First-principles data

Q: What does r2SCAN give for a neutral Mg interstitial in SrMg8Ir4 (I4/mmm) (52-atom cell, from the pure elements) (remark: doubtful)?
A: The formation energy is 2.11 eV.